At the vdW-DF-cx level, HfLiAu3Hg [Cm, no. 8] (remark: doubtful: it includes the strain energy of another functional's geometry) shows a ΔH_mix relative to HfAu4Hg (C2/m) and HfLi4Hg (C2/m) of -132.8 meV/atom.